Ti3FeAl3Si2 (P-62m, #189), vanadium replacing titanium, 16.7% V by HSE (remark: doubtful: the average over energy may be far from the value at the Fermi level itself, and can even change the other way) => electronic density of states near the Fermi level (within about 0.4 eV) 0.445 states/eV per atom
Cd2In2O5 (R3m, #160), neutral cadmium self-interstitial, 36-atom cell by r²SCAN => maximum atomic displacement in the host lattice 1.270 angstrom
Pb4CdS5 (I4, #79), (110) slab, 12.9 Å film by r²SCAN+rVV10+SOC => CBM depth below vacuum 3.46 eV
CrRh2 (P6_3/mmc, #194), (0001) slab, 6.4 Å film by r²SCAN+rVV10 => surface energy σ 1.89 J/m2
K4RhO5 (I4) by r²SCAN => largest on-site spin moment 1.257 Bohr magnetons
CsRbCa2As2 (P4mm) by r²SCAN => strong optical absorption onset E_onset at 10 μm⁻¹ 2.529 eV, reflectivity at 589 nm 24.31 %, refractive index at 589 nm 2.945, extinction coefficient at 589 nm 0.035, refractive index at 193 nm 1.087, extinction coefficient at 193 nm 1.008
Sn2Ge3 (C2/m), neutral Li interstitial, 30-atom cell by GGA-PBEsol => maximum atomic displacement in the host lattice 0.122 angstrom
Rb2AgBiCl6 (I4/m, #87), (100) slab, 11.0 Å film by r²SCAN+D3(BJ)-ATM => valence band maximum below the vacuum level 5.96 eV
In5AlN3As3 (Cm, #8), silicon replacing arsenic (site 2 of 3), 1 in 9 by r²SCAN+SOC (remark: doubtful: it includes the strain energy of another functional's geometry) => substitution energy E_sub 1.64 eV
Ta4TiVO12 (Cm, #8) by HSE => largest on-site spin moment 2.517 Bohr magnetons
Li2NiO2, (0001)-oriented film, about 10 Å thick, with Na for the outermost Li by GGA-PBEsol => mean distance to the closest neighbouring atom 2.015 angstrom, thickness d from the bottommost to the topmost atom 9.544 angstrom, distance from a substituted site to the nearest host atom in the film 2.205 angstrom
Hf3ZrAu4In2 (Amm2, #38) by r²SCAN => cell volume per atom 20.0 Å³ per atom
Ti5AlSn2 (I4/mcm, #140), (101) slab, 11.5 Å film by MGGAC => calculated bandgap energy 0.00 eV
Cs2TaI6 (Fm-3m), Se substituting for I, 1 in 24 by OFR2 => electronic density of states near the Fermi level (within about 0.4 eV) 0.674 states/eV per atom
InSe, ultrathin sheet by PBE0@PBE => calculated bandgap energy 2.88 eV
NaMg2InSe4 (I-42m, #121) by GGA-PBEsol => elastic stiffness c13 35.52 GPa, elastic stiffness c33 39.84 GPa, elastic stiffness c44 17.23 GPa, VRH Poisson's ratio 0.375, speed of sound (longitudinal, polycrystalline) 3.774 km/s, polycrystalline transverse sound velocity 1.687 km/s
ZrTi2Mn (P4/mmm, #123), (110) slab, 4.2 Å film by HSEsol => electron work function 3.94 eV
Zr2TiSiO8 (Cmm2, #35), bismuth replacing zirconium (site 1 of 2), 1 in 8 by GGA-PBEsol => total spin magnetic moment of the cell 1 Bohr magnetons, largest on-site spin moment 0.141 Bohr magnetons
Li2CuAsS4 (I-42m, #121), antimony replacing sulfur, 1 in 20 by vdW-DF2 => total spin magnetic moment of the cell 0.997 Bohr magnetons, largest on-site spin moment 0.273 Bohr magnetons
rhombohedral BiFeO3 (R3c), Rh substituting for Bi, 1 in 8 by GGA-PBEsol => total spin magnetic moment of the cell 0.000 Bohr magnetons, largest on-site spin moment 3.514 Bohr magnetons
RaFAt (P4/nmm, #129) by GGA-PBEsol => softest optical mode frequency at q = 0 (negative if unstable) 47.89 1/cm
Co3CdN (Pm-3m, #221), carbon replacing nitrogen, 1 in 7 by HSE (remark: doubtful: the cells may be in different spin or electronic states, so their differences needn't come from the stated change) => total spin magnetic moment of the cell 32.19 Bohr magnetons, largest on-site spin moment 1.861 Bohr magnetons
CdBiS2Cl (C2/m), neutral Bi-on-Cd antisite (next to 6 S), 30-atom cell by M05 => largest on-site spin moment 0.049 Bohr magnetons
chalcopyrite MgSiP2 (I-42d), Au substituting for Mg, 1 in 16 by r²SCAN => total spin magnetic moment of the cell 1 Bohr magnetons, largest on-site spin moment 0.170 Bohr magnetons